Computed values

Calculations on a Ga atom (bonded to 4 O; 3.26 Å from the defect) at an O vacancy (charge +2; the missing O was bonded to 3 Ga; nearest metals Ga at 2.7 Å, Ga at 2.7 Å, Ga at 3.3 Å, Zn at 3.3 Å and Ga at 3.3 Å) in amorphous Ga-Zn oxide (Ga:Zn = 2:1) with LAK on r²SCAN geometries (remark: such values missed their lab check; a learned potential made the glass) yield a gallium-71 quadrupolar coupling C_Q of -30.6 MHz.

Calculations on the band of the O-H stretch of OH bonded to Hf (the lower in wavenumber of 2 such; one mode per cell) at the reacting site after the step Hf-O-H* + SiMe3(NMe2) → Hf-O-SiMe3* + HNMe2 (earlier: HfCl4 binds at O-H and loses Cl as HCl, then H2O replaces the grafted group's Cl with OH, releasing HCl (three times)) on OH-terminated α-cristobalite SiO2(101) with 4.9 single Si-OH groups per nm² (A_cell = 1.6 nm²) with rev-vdW-DF2 (remark: such values missed their lab check in r2SCAN+rVV10; another conformer than in r2SCAN+rVV10; the product may have lower forms) yield a harmonic frequency of 3687 cm-1.

With ωB97M-V//r²SCAN+rVV10, we obtain for the ligand transfer F* + TiCl4 → Cl* + TiFCl3, which hands Cl to a top Hf atom (originally bonded to 5 F and 3 O) on fluorinated monoclinic HfO2(-111), with 18.3 F per nm² (1.31 nm² cell) (remark: not checked against measurements; the starting site has a lower form; the surface is metastable, as it has a lower form) a ΔE of the deepest bound state found vs. the separated reactants of -1.24 eV.

With r2SCAN, we obtain for a Zn atom (bonded to 5 O; 3.74 Å from the defect) at interstitial H (charge -1; as a hydroxyl; nearest metals Ga at 2.5 Å, Zn at 2.5 Å, Zn at 2.6 Å, Ga at 2.7 Å and In at 2.9 Å) in amorphous In-Ga-Zn oxide (In:Ga:Zn = 1:3:2) (remark: not checked against measurements; a learned potential made the glass; metals trap two of the electrons, and in HSE06 such forms are almost never as stable as charge +1; includes a lasting rearrangement of the glass; without the cell's charged background, about 0.2 eV higher per unit of positive charge; with the core hole its sign may differ) a Zn 1s binding energy shift in the initial-state approximation, relative to the Zn mean in the pristine film of 0.01 eV and an initial-state Zn 1s core-level binding energy shift relative to the same atom in the defect-free structure of -0.06 eV.